Calculated properties

Q: What does DFT (r2SCAN) give for neutral silicon on the magnesium site (next to 2 Mg, 8 Rh and 4 Si) in orthorhombic Mg2Rh3Si (#65) (36-atom cell)?
A: The average outward movement of the atoms coordinating the defect site is -0.028 Å and the maximum displacement of a host atom from its unrelaxed position is 0.101 Å.